Zr2Pt2Te3Se5 (Pm), -0.8% uniaxial strain along [010]; HSE06; electronic DOS in a window of about ±0.4 eV centered on the Fermi energy: 0.103 states/eV per atom
rhombohedral HgCdSTe (R3m), -2% (0001) biaxial strain; Stillinger-Weber (force field) (remark: without LO-TO splitting); highest-frequency Γ mode without LO–TO splitting: 338 1/cm
L12 PdCu3 (Pm-3m), uniaxial strain ∥ [110]: -0.75%; PBEsol; theoretical band-gap energy: 0.0 eV; vs experiment: unstrained PdCu3 (Fm-3m): band gap 0 eV (a metal, no gap)
tetragonal Ru2Ir9Co intermetallic (P4/mmm), -1% (100) biaxial strain; PBEsol; atomic volume: 13 A^3/atom
tetragonal thorium iron silicide ThFe2Si2 (I4/mmm), uniaxial strain ∥ [100]: -2.4%; LDA; electronic DOS in a window of about ±0.2 eV centered on the Fermi energy: 0.631 states/eV per atom
triclinic C6H4F4Br2N2 (P-1), at the lattice parameters of C6H4F4I2N2; HSE06+BSE; electron–hole binding energy of the lowest direct excitonic state: 3.347 eV; energy of the lowest optically active exciton: 3.759 eV
monoclinic tungsten zirconium titanium selenide WZrTiSe6 (Cm); rev-vdW-DF2; electronic DOS in a window of about ±0.2 eV centered on the Fermi energy: 0.530 states/eV per atom
AmS2 (P21/m); MS1 (remark: not the ground state); electronic DOS in a window of about ±0.4 eV centered on the Fermi energy: 1.560 states/eV per atom; largest on-site spin moment: 6.127 μB